Calculated properties

Q: What does r2SCAN shifted to the HSE06 gap give for Ba4CdRu3O12 (C2/m)?
A: The optical absorption coefficient for vertical transitions at a wavelength of 589 nm is 4.6 per μm.

Task: estimate the r2SCAN+rVV10 shifted to the HSE06 gap result for Ca3PbPo4 (Pmmm).
Answer: optical absorption coefficient for vertical transitions at a wavelength of 589 nm 14 per μm

Q: What does r2SCAN shifted to the HSE06 gap give for the silver iridium fluoride AgIrF5 (No. 15)?
A: The optical absorption coefficient for vertical transitions at a wavelength of 589 nm is 3.7 per μm.

Task: estimate the r2SCAN shifted to the HSE06 gap result for the rubidium gold germanide Rb3AuGe4 (No. 59).
Answer: optical absorption coefficient for vertical transitions at a wavelength of 589 nm 24 per μm and ideal solar cell efficiency for a 0.5 μm thick absorber with direct absorption only 26.5 %

Q: What does r2SCAN+U shifted to the HSE06 gap give for KMn(PO4)2 (No. 2)?
A: The optical absorption coefficient for vertical transitions at a wavelength of 589 nm is 14 per μm.

Task: estimate the r2SCAN+rVV10 shifted to the HSE06 gap result for the rubidium mercury technetium bromide RbHg2TcBr8 (No. 2).
Answer: optical absorption coefficient for vertical transitions at a wavelength of 589 nm 4.3 per μm

Task: estimate the r2SCAN+rVV10 shifted to the HSE06 gap result for BaTeSe (C2).
Answer: optical absorption coefficient for vertical transitions at a wavelength of 589 nm 41 per μm

Task: estimate the r2SCAN shifted to the HSE06 gap result for the sodium copper gold arsenide Na4CuAuAs2 (No. 12).
Answer: optical absorption coefficient for vertical transitions at a wavelength of 589 nm 22 per μm

Q: What does r2SCAN+rVV10 shifted to the HSE06 gap give for C10H16Cl5Cu3N4Se2 (No. 15)?
A: The optical absorption coefficient for vertical transitions at a wavelength of 589 nm is 23 per μm.

Task: estimate the r2SCAN shifted to the HSE06 gap result for the potassium rhenium nitride K2ReN3 (No. 63).
Answer: optical absorption coefficient for vertical transitions at a wavelength of 589 nm 10 per μm

Task: estimate the r2SCAN shifted to the HSE06 gap result for Nb2S2ICl (No. 44).
Answer: optical absorption coefficient for vertical transitions at a wavelength of 589 nm 25 per μm

Q: What does r2SCAN+rVV10 shifted to the HSE06 gap give for the potassium zinc neptunium sulfide KZnNpS3 (No. 63)?
A: The optical absorption coefficient for vertical transitions at a wavelength of 589 nm is 6.6 per μm.

Task: estimate the r2SCAN shifted to the HSE06 gap result for the lead chromium technetium oxide PbCrTcO6 (No. 149).
Answer: optical absorption coefficient for vertical transitions at a wavelength of 589 nm 21 per μm

Q: What does r2SCAN+U+rVV10 shifted to the HSE06 gap give for Na2Mn2Cl7 (C2/m)?
A: The optical absorption coefficient for vertical transitions at a wavelength of 589 nm is 11 per μm.

Task: estimate the r2SCAN+rVV10 shifted to the HSE06 gap result for ZrTeS4 (No. 12).
Answer: optical absorption coefficient for vertical transitions at a wavelength of 589 nm 20 per μm

Q: What does r2SCAN shifted to the HSE06 gap give for the potassium sodium copper fluoride K3NaCu2F9 (No. 164)?
A: The optical absorption coefficient for vertical transitions at a wavelength of 589 nm is 10 per μm and the ideal solar cell efficiency for a 0.5 μm thick absorber with direct absorption only is 17.7 %.

Task: estimate the r2SCAN+rVV10 shifted to the HSE06 gap result for Ba3Sr3Sb2As4 (No. 189).
Answer: optical absorption coefficient for vertical transitions at a wavelength of 589 nm 16 per μm

Task: estimate the r2SCAN+rVV10 shifted to the HSE06 gap result for WMo2Se2S4 (No. 156).
Answer: optical absorption coefficient for vertical transitions at a wavelength of 589 nm 7.1 per μm

Q: What does r2SCAN shifted to the HSE06 gap give for SrIrSbO6 (No. 163)?
A: The optical absorption coefficient for vertical transitions at a wavelength of 589 nm is 19 per μm.

Q: What does r2SCAN+U+rVV10 shifted to the HSE06 gap give for TlMoHBr6 (No. 5)?
A: The optical absorption coefficient for vertical transitions at a wavelength of 589 nm is 15 per μm.

Q: What does r2SCAN+rVV10 shifted to the HSE06 gap give for K2CrHf2Se6 (C2/m)?
A: The optical absorption coefficient for vertical transitions at a wavelength of 589 nm is 9.9 per μm.

Task: estimate the r2SCAN+rVV10 shifted to the HSE06 gap result for CsRb2ZrCl8 (P2/m).
Answer: optical absorption coefficient for vertical transitions at a wavelength of 589 nm 26 per μm

Task: estimate the r2SCAN+U shifted to the HSE06 gap result for the uranium molybdenum oxide UMoO5 (No. 15).
Answer: optical absorption coefficient for vertical transitions at a wavelength of 589 nm 21 per μm

Task: estimate the r2SCAN+rVV10 shifted to the HSE06 gap result for Zr2ICl5 (No. 38).
Answer: optical absorption coefficient for vertical transitions at a wavelength of 589 nm 22 per μm

Task: estimate the r2SCAN+rVV10 shifted to the HSE06 gap result for TiSnCl6 (C2/m).
Answer: optical absorption coefficient for vertical transitions at a wavelength of 589 nm 28 per μm

Task: estimate the r2SCAN shifted to the HSE06 gap result for the cesium americium oxide Cs2AmO4 (No. 139).
Answer: optical absorption coefficient for vertical transitions at a wavelength of 589 nm 2.3 per μm

Task: estimate the r2SCAN+rVV10 shifted to the HSE06 gap result for GaGeCl (No. 63).
Answer: optical absorption coefficient for vertical transitions at a wavelength of 589 nm 6.9 per μm

Task: estimate the r2SCAN+rVV10 shifted to the HSE06 gap result for C18H12N2O2 (P-1).
Answer: optical absorption coefficient for vertical transitions at a wavelength of 589 nm 13 per μm

Q: What does r2SCAN+U+rVV10 shifted to the HSE06 gap give for C6H8FeKN3O10 (No. 13)?
A: The optical absorption coefficient for vertical transitions at a wavelength of 589 nm is 6.8 per μm.

Task: estimate the r2SCAN+rVV10 shifted to the HSE06 gap result for the indium tantalum bromide In2TaBr8 (No. 2).
Answer: optical absorption coefficient for vertical transitions at a wavelength of 589 nm 12 per μm

Task: estimate the r2SCAN+rVV10 shifted to the HSE06 gap result for C10H10N2NiS8 (No. 14).
Answer: optical absorption coefficient for vertical transitions at a wavelength of 589 nm 3.5 per μm

Task: estimate the r2SCAN+rVV10 shifted to the HSE06 gap result for molybdenum sulfoselenide (No. 164).
Answer: optical absorption coefficient for vertical transitions at a wavelength of 589 nm 9.9 per μm